Calculated properties

| formula | space group | system | theory | result |
|---|---|---|---|---|
| La2YCu3O6 | C2/m | -1.5% biaxial strain in the (001) plane | GGA-PBEsol | theoretical smallest valence-to-conduction band gap at the same k-point 2.511 eV |
| CdI2-type NiO2 | - | started as P-3m1 | HSE | theoretical bandgap energy 2.29 eV |